According to HSE06, niobium(IV) telluride (P-6m2, no. 187) has a highest Nb on-site moment magnitude within atom-centered spheres of 0.70 Bohr magnetons.
At the HSE06 level, Cu1 Li4 O6 Te1 (C2, no. 5) shows a highest Cu on-site moment magnitude within atom-centered spheres of 0.75 Bohr magnetons.
According to HSE06, MnSeO4·5H2O (P-1, no. 2) has a highest Mn on-site moment magnitude within atom-centered spheres of 4.28 Bohr magnetons.
According to HSE06, Sr3Al2NbO9 (P-3m1) has a highest O on-site moment magnitude within atom-centered spheres of 0.26 Bohr magnetons.
According to HSE06, Rb3UF7 (Cm) has a highest U on-site moment magnitude within atom-centered spheres of 1.68 Bohr magnetons.
At the HSE06 level, O9 Ra3 Ta2 Ti1 (P-1, no. 2) shows a highest Ti on-site moment magnitude within atom-centered spheres of 1.21 Bohr magnetons.
At the HSE06 level, Bi2 F2 O1 Sr2 Ti2 (I4/mmm, no. 139) shows a highest Ti on-site moment magnitude within atom-centered spheres of 0.67 Bohr magnetons.
At the HSE06 level, CsMn2SnBr8 (P-3) shows a highest Mn on-site moment magnitude within atom-centered spheres of 4.35 Bohr magnetons and a highest Sn on-site moment magnitude within atom-centered spheres of 0.21 Bohr magnetons.